Calculated properties

Task: estimate the DFT (PBEsol) result for SnCSi₂O₈ in Pm.
Answer: mean C-site bond distance (CN = 6) 1.999 Å

Q: What does r2SCAN meta-GGA give for TaNb₄C₅ in C2/m?
A: The mean C-site bond distance (CN = 6) is 2.240 Å.

Task: estimate the DFT (PBE) result for TaNbC₂ in Cm.
Answer: mean C-site bond distance (CN = 6) 2.276 Å